DFT results

According to r2SCANh, Ge6Si6AsS26 [P1] has a net magnetic moment μ of 0.0 μ_B/atom.